Simulation summary

Calculations on TiVO3 [R-3] with r²SCAN+U yield a mass density of 4.65 g/cm³ and an energy above the convex hull of competing phases of -29 meV per atom. Experiment gives SnSe (Pnma) a density of 6.179 g/cm³ (273 K). With r²SCAN+rVV10, we obtain for rock-salt tin selenide a mass density of 6.12 g/cm³ and a DOS at the Fermi level of 0.013 per eV per atom. With r²SCAN+rVV10, we obtain for K3BiS3 [P213] a mass density of 3.41 g/cm³, an energy above the convex hull of competing phases of -62 meV per atom and an E_coh of 3.23 eV/atom. With vdW-DF-cx, we obtain for Cs4Au3 [R-3m] a mass density of 5.02 g/cm³, an energy above the convex hull of competing phases of 82 meV per atom and a DOS at the Fermi level of 0.31 per eV per atom. With DFT-r2SCAN, we obtain for Nb2Mo3Ni7P11S2 [P3m1] a mass density of 6.10 g/cm³, an energy above the convex hull of competing phases of 25 meV per atom, an E_coh of 4.90 eV/atom and a DOS at the Fermi level of 0.35 per eV per atom. With DFT-r2SCAN, we obtain for MgRe2Al [P4mm] a mass density of 11.57 g/cm³, an energy above the convex hull of competing phases of 124 meV per atom, an E_coh of 5.20 eV/atom and a DOS at the Fermi level of 0.34 per eV per atom. Experiment gives PbS (Fm-3m) a density of 7.5 g/cm³ (300 K). Calculations on lead sulfide [P63/mmc] with rev-vdW-DF2 yield a mass density of 7.43 g/cm³ and an energy above the convex hull of competing phases of 34 meV per atom. When MgTe (phase not stated) is measured, the cohesive energy is 2.86 eV per atom (heats of formation). When MgTe (wurtzite, P63mc) is measured, the density is 3.86 g/cm³ (calculated (X-ray) density). Calculations on NiAs-type magnesium telluride with DFT-r2SCAN yield a mass density of 4.80 g/cm³ and an E_coh of 2.99 eV/atom. With DFT-r2SCAN, we obtain for Co3IrPd4 [P4mm] a mass density of 12.22 g/cm³, an energy above the convex hull of competing phases of 41 meV per atom, an E_coh of 4.69 eV/atom and a DOS at the Fermi level of 0.73 per eV per atom. With DFT-r2SCAN, we obtain for Ti2W2C3N [P63/mmc] a mass density of 10.63 g/cm³, an energy above the convex hull of competing phases of 10 meV per atom, an E_coh of 7.45 eV/atom and a DOS at the Fermi level of 0.35 per eV per atom. With DFT-r2SCAN, we obtain for ScW2N4 [P-3m1] a mass density of 9.82 g/cm³, an E_coh of 6.34 eV/atom and a DOS at the Fermi level of 0.212 per eV per atom. With DFT-r2SCAN, we obtain for ZnB4N4 [P31m] (nonmagnetic calculation) a mass density of 2.45 g/cm³ and an E_coh of 6.15 eV/atom. With DFT-HSE06, we obtain for Nd3TaO7 [Cmcm] a mass density of 7.64 g/cm³ and an energy above the convex hull of competing phases of 10 meV per atom. Calculations on SrCa2O3 [C2/m] with DFT-r2SCAN yield a mass density of 4.01 g/cm³, an energy above the convex hull of competing phases of 28 meV per atom and an E_coh of 5.52 eV/atom. Calculations on Zn4S3Cl2 [Pmn21] with r²SCAN+rVV10 yield a mass density of 3.79 g/cm³ and an E_coh of 3.12 eV/atom. Calculations on lanthanum tantalate [I41/amd] with DFT-r2SCAN yield a mass density of 6.42 g/cm³, an energy above the convex hull of competing phases of 98 meV per atom and an E_coh of 7.30 eV/atom. With DFT-r2SCAN, we obtain for AgHg2AuSiSeS4 [P21] a mass density of 6.45 g/cm³ and an E_coh of 2.93 eV/atom. Calculations on W3Re2O16 [C2] with r²SCAN+U+rVV10 yield a mass density of 6.58 g/cm³ and an energy above the convex hull of competing phases of 35 meV per atom. With DFT-r2SCAN, we obtain for SrPdO3 [Pbca] a mass density of 5.91 g/cm³, an energy above the convex hull of competing phases of -12 meV per atom and an E_coh of 4.52 eV/atom. Calculations on BaMg6Al6Ti2O20 [R-3] with r²SCAN+U yield a mass density of 4.11 g/cm³ and an energy above the convex hull of competing phases of 64 meV per atom. With r²SCAN+rVV10, we obtain for Y12Bi3PdSe8 [C2/m] a mass density of 6.59 g/cm³, an energy above the convex hull of competing phases of 17 meV per atom, an E_coh of 5.29 eV/atom and a DOS at the Fermi level of 0.29 per eV per atom. Calculations on K12Hg2BiTe5 [R-3m] with r²SCAN+rVV10 yield a mass density of 3.44 g/cm³, an energy above the convex hull of competing phases of 10 meV per atom and an E_coh of 2.37 eV/atom. Calculations on Sr5Si3F [I4/mcm] with DFT-r2SCAN yield a mass density of 3.51 g/cm³, an energy above the convex hull of competing phases of 7 meV per atom, an E_coh of 3.76 eV/atom and a DOS at the Fermi level of 0.43 per eV per atom. With DFT-r2SCAN, we obtain for Ta2Ru8Al7Si [Amm2] a mass density of 9.21 g/cm³, an energy above the convex hull of competing phases of 1 meV per atom and a DOS at the Fermi level of 0.17 per eV per atom.